According to MS0, rhombohedral NbWCo$_9$Cu (R3m, No. 160) has a density of states within about 0.4 eV of the Fermi energy of 0.583 states/eV per atom, a spin polarization around the Fermi energy of -40.43 % and a max. atomic spin moment m$_s$ of 1.639 Bohr magnetons. At the DFT-r2SCAN level, Lu6P3As2Bi (C2/m) shows a density of states within about 0.4 eV of the Fermi energy of 0.111 states/eV per atom. According to v2-sregTM, orthorhombic La$_2$SbSe (Imma, No. 74) has a density of states within about 0.4 eV of the Fermi energy of 0.443 states/eV per atom. At the DFT-PBEsol level, spinel CuCr$_2$Te$_4$ (spins parallel) shows a density of states within about 0.4 eV of the Fermi energy of 0.294 states/eV per atom, a spin polarization around the Fermi energy of 42.33 % and a max. atomic spin moment m$_s$ of 2.843 Bohr magnetons. As measured, CuCr2Te4 (spinel, Fd-3m) has an ordered moment of 3.1118 μB (for Cr, 4.2 K, B site). According to HSE12s+SOC, orthorhombic ZrPtGe (Pnma, No. 62) has a density of states within about 0.4 eV of the Fermi energy of 0.168 states/eV per atom. At the DFT-r2SCAN level, monoclinic TaCoIrAl$_5$ (P2, No. 3) (P2 order) shows a density of states within about 0.4 eV of the Fermi energy of 0.480 states/eV per atom and an energy difference ΔE with respect to the Pmm2 ordered configuration of 44.09 meV per atom. According to LDA (VWN), Mg2Mo4NiRh5 (I4/mmm) has a density of states within about 0.4 eV of the Fermi energy of 0.687 states/eV per atom. At the mTASK level, orthorhombic TaMo$_3$Te$_8$ (Imm2, No. 44) shows a density of states within about 0.4 eV of the Fermi energy of 0.291 states/eV per atom. At the DFT-PBEsol level, orthorhombic Ti$_5$Co$_6$Cu (Immm, No. 71) shows a density of states within about 0.4 eV of the Fermi energy of 0.917 states/eV per atom. At the v2-sregTM level, tetragonal Ti$_4$RuFe$_3$ (I4/mmm, No. 139) (at 8 GPa) (remark: doubtful: the average over energy may be far from the value at the Fermi level itself, and can even change the other way) shows a density of states within about 0.4 eV of the Fermi energy of 0.335 states/eV per atom. According to DFT-HSE06, tetragonal Pt$_4$CoNi (P4/nmm, No. 129) (+4.5% shear strain between [110] and [001]) has a density of states within about 0.4 eV of the Fermi energy of 0.371 states/eV per atom, a spin polarization around the Fermi energy of -15.73 %, a max. atomic spin moment m$_s$ of 2.443 Bohr magnetons, an energy relative to the unstrained structure of 0.632 meV per atom and a shear stress τ of 3.876 GPa. At the DFT-r2SCAN level, orthorhombic CrPt (Pmma, No. 51) (-3% biaxial strain in the (001) plane) shows a density of states within about 0.4 eV of the Fermi energy of 0.963 states/eV per atom, a max. atomic spin moment m$_s$ of 2.947 Bohr magnetons, an energy relative to the unstrained structure of 28.70 meV per atom and an average in-plane normal stress (+ tensile, − compressive) of -11.24 GPa. Experiment gives unstrained CrPt (P4/mmm) an ordered moment of 2.2 μB (for Cr, neutron diffraction). At the DFT-PBEsol level, orthorhombic Ta$_{11}$W (Cmmm, No. 65) (+1.5% biaxial strain in the (001) plane) shows a density of states within about 0.4 eV of the Fermi energy of 1.222 states/eV per atom, an energy relative to the unstrained structure of 6.752 meV per atom and an average in-plane normal stress (+ tensile, − compressive) of 3.847 GPa. At the DFT-r2SCAN level, orthorhombic Ti$_5$NbCu$_6$ (Immm, No. 71) (on the lattice of Ti5NbIr6) shows a density of states within about 0.4 eV of the Fermi energy of 1.024 states/eV per atom. At the DFT-PBEsol level, Mn2PtAl3 (Pmmm) (spins 90° spiral) shows a density of states within about 0.4 eV of the Fermi energy of 0.583 states/eV per atom, a max. atomic spin moment m$_s$ of 1.744 Bohr magnetons and an energy relative to the ferromagnetically initialized state of -18.95 meV per Mn atom. At the DFT-PBEsol level, monoclinic Sc$_3$As$_2$Se (C2/m, No. 12) (Immm order) shows a density of states within about 0.4 eV of the Fermi energy of 0.329 states/eV per atom.